defect chalcopyrite HgAl2Te4 was studied in G0W0 from r²SCAN (with r²SCAN's spin-orbit coupling added), where its theoretical lowest direct energy gap at the G0W0 level including spin–orbit interaction equals 2.04 eV and its theoretical energy of the minimum direct gap above Eg in G₀W₀ with SO coupling equals 0.00 eV.
Within r²SCAN+rVV10, AgCuSe2 in C2/m, monoclinic is found to have a magnetic moment per atom of 0.0 μ_B/atom.
PbY2Te4 in C2/m, monoclinic was studied in r²SCAN+rVV10, where its E_f equals -1.3 eV atom⁻¹.
Within r2SCAN meta-GGA, the (001) surface of CeRhAl4Si2 in P4/mmm is found to have a vacuum work function of 3.2 eV.
ScTeS in Cmcm was studied in r²SCAN+rVV10, where its phonon MFP at 50% of cumulative κL at 300 K from the Boltzmann transport equation with r2SCAN equals 30.6 nm and its four-phonon contribution to the total scattering rate of heat-carrying phonons at 300 K (BTE, r2SCAN) equals 9.3 %.
Within r2SCAN meta-GGA, the (104) surface plane of Mn3FeAl4 in P4/mmm, tetragonal is found to have a surface energy σ of 1.6 J/m^2.
mullite-type Bi2Fe4O9 (gap: own, wavelength: 413, thickness: 200) was studied in r²SCAN+U with independent particles and r²SCAN+U's gap, where absorption reaches 1 per μm, where its threshold energy hν for an absorption coefficient of 1 per micron equals 2.74 eV.
alpha-PbO was studied in G0W0 from r²SCAN, with spin-orbit coupling where it matters, at 300 K, where its G0W0 electron density-of-states effective mass equals 0.66 m_0.
Rb3AuGe4 in Pmmn was studied in Boltzmann equation in r²SCAN, where its off-diagonal share of κ_lat at 300 K with the r2SCAN meta-GGA equals 16.12 %, its lattice thermal conductivity anisotropy ratio κ_max/κ_min at 300 K (BTE, r2SCAN) equals 2.35, its lowest directional κL at 300 K (r2SCAN, phonon BTE) equals 0.36 W/m·K, its mean phonon Γ/ω (r2SCAN, 300 K) equals 5.9 % and its Tr(κL)/3 at 300 K from DFT (r2SCAN) and the Boltzmann transport equation equals 0.55 W/m·K.
Within DFT (PBEsol), Mn5Co3 in Cmmm is found to have a mean spin polarisation of the phonon-limited current of -23 %, a phonon-limited current spin polarization P, maximized over direction of 38 %, an absolute value of the average spin polarisation of the phonon-limited current of 23 % and a phonon contribution to the resistivity at T = 300 K along the best-conducting axis of 15.62 micro-ohm cm.
Al2GeTe in I-42d, tetragonal was studied in HSEsol, where its magnetic moment per atom equals 0.0 μ_B/atom.
Within r2SCAN meta-GGA, CaSn2O4 in Imma is found to have a bulk elastic modulus of 77 GPa.
Within r²SCAN's bands fitted to HSE06's (with spin-orbit coupling), CaPdP2O7 in Imma is found to have an energy gap Eg of the band structure used, at the HSE06+SOC level of 2.38 eV.
V2C in P-3m1, trigonal was studied in r2SCAN meta-GGA, where its density ρ equals 5.86 g/cm^3, its E_hull (compound itself excluded from the hull) equals 12 meV per atom, its cohesion energy equals 6.21 eV atom⁻¹ and its DOS at EF equals 0.35 per eV per atom. In experiments on it, the density is 5.75 g/cm³ (Mo2C type, x-ray).
Within r2SCAN meta-GGA, AuInAl in P4/nmm, tetragonal is found to have a bulk elastic modulus of 94 GPa.
Within r2SCAN meta-GGA, Sr4PdO6 in R-3c, rhombohedral is found to have a r2SCAN-BTE phonon thermal conductivity at 300 K, maximised over all directions of 4.46 W/m·K.